Computed values

| Compound | System | Method | Remark | Mean adsorption energy per adsorbate (negative if bound) (0.6 per nm²) [eV] | Mean adsorption energy per adsorbate (negative if bound) (1.1 per nm²) [eV] | Mean adsorption energy per adsorbate (negative if bound) (1.7 per nm²) [eV] | Mean adsorption energy per adsorbate (negative if bound) (2.3 per nm²) [eV] | Mean adsorption energy per adsorbate (negative if bound) (3.9 per nm²) [eV] |
|---|---|---|---|---|---|---|---|---|
| adlayer of dmbd on Al/Ru-terminated RuAl(110) | 1.77 nm² cell, dmbd: 2,3-dimethylbutadiene | r2SCAN+rVV10//rev-vdW-DF2 | not checked against measurements; the slab's lower magnetic state isn't used | -2.45 | -2.47 | -2.48 | -2.39 | -1.16 |